First-principles data

- wurtzite CoO(0001) with 5.7 bridging OH per nm², modelling native cobalt oxide, versus amorphous SiO2 with 4.1 OH per nm², initial uptake of bis(ethylbenzene)molybdenum with no inhibitor, gas-phase precursor at a pressure of 10 Pa: transition-state theory on r2SCAN+rVV10 (no better than guessing on published processes) (remark: this method missed its lab check on sticking probabilities; first steps on ideal surfaces, not a film's selectivity; one patch of a glass that a learned potential made; the limits are for a further step that takes 1 s or no time; the slab has a lower form; this approach missed its lab check on selectivity; uptake on SiO2 is rough; uptake on oxidised Co may be too low) lower bound on log10 of the oxidized Co:SiO2 uptake-rate ratio at 150 °C 1.6, lower bound on log10 of the oxidized Co:SiO2 uptake-rate ratio at 250 °C 1.4, lower bound on log10 of the oxidized Co:SiO2 uptake-rate ratio at 350 °C 1.3, upper limit of log10 of the uptake rate on oxidised Co over that on SiO2 at 150 °C 3.1, upper limit of log10 of the uptake rate on oxidised Co over that on SiO2 at 250 °C 5.2, upper limit of log10 of the uptake rate on oxidised Co over that on SiO2 at 350 °C 6.7